DFT results

formula, theory, "σ_a/τ (undoped, 900 K) [×10¹⁸ per Ω m s]", "σ_c/τ (undoped, 900 K) [×10¹⁸ per Ω m s]"
PbFCl-type LaSF, r2SCAN with spin–orbit coupling, 9.1e-05, 4.2e-05